Calculated properties

PBEsol predicts that a Zr$_\text{Hf}$ center in Fe$_{2}$Hf (Fd-3m) (12.5% Zr) has a lattice constant a of 6.892 Å, a mean distance from the doped site to its 16 nearest neighbours of 2.896 Å and a change in volume per atom of 0.253 %.

PBEsol predicts that B substituting for Ge in Na2GeO3 (Cmc21) (1 in 6) has a lattice constant a of 10.70 Å, a lattice constant b of 6.236 Å, a lattice constant c of 4.873 Å, a mean distance from the doped site to its 4 nearest neighbours of 1.486 Å and a change in volume per atom of -2.846 %.

PBEsol predicts that cubic Laves phase Ni$_{2}$Zr has a lattice constant a of 6.871 Å. In experiments on it, a = 6.925 Å (MgCu2 type (C15)).

r2SCAN gives W$_{7}$Ti (Cmmm) a lattice constant a of 3.167 Å, a lattice constant b of 4.490 Å, a lattice constant c of 17.91 Å, a density of 17.40 g/cm³, a mean distance to the nearest neighbour of 2.736 Å and a shortest distance between two atoms of 2.729 Å.